Calculated properties

1,3-dimethylimidazol-2-ylidene adsorbed on amorphous SiO2 with 4.1 Si-CH3 per nm², molecular adsorption, coverage 0.69 nm⁻² / RPBE-D3//r²SCAN+rVV10 (remark: not checked against measurements; one small patch, and a learned potential made the glass) / adsorption energy (negative if bound) -0.77 eV
MoOF on N-precovered Mo(110) (7.1 N/nm²), lateral cell area: 1.12 nm² / rev-vdW-DF2 (remark: this method missed its lab check on clean surfaces; the layer rearranges into a higher form than its reference, and a lower one may exist) / adsorption energy E_ads (negative = bound) -5.10 eV / adsorption energy relative to that on the clean surface (positive = destabilized) 0.50 eV
acetic acid adsorbed on Si(100)-(2×1), with one H on each dimer atom, coverage 0.85 per nm², intact / RPA@PBEsol//r²SCAN+rVV10 (remark: not checked against measurements; at best metastable, as a reacted form is lower in r2SCAN+rVV10) / adsorption energy (negative if bound) -0.28 eV
GaMe3 adsorbed on fluorinated α-Al2O3(0001), with 15.3 bridging F per nm², coverage 0.73 per nm², intact / r²SCAN+rVV10 (remark: not checked against measurements) / adsorption energy (negative if bound) -0.40 eV
WF₆ adsorbed on fluorinated monoclinic HfO₂(001) with 7.6 bridging F per nm², molecular adsorption, coverage 0.95 nm⁻² / HSE06-D3//r²SCAN+rVV10 (remark: not checked against measurements; one of several forms of this termination; the surface is metastable, as it has a lower form) / adsorption energy (negative if bound) -1.30 eV
CH₃CH(CH₃)CHC(CH₃)CH₃ on the (0001) surface of ruthenium / optB88-vdW//rev-vdW-DF2 (remark: the same calculation in rev-vdW-DF2 missed its lab check) / adsorption energy E_ads (negative = bound) -1.28 eV / formation energy (reference species: CH₄(g), H₂(g)) 3.77 eV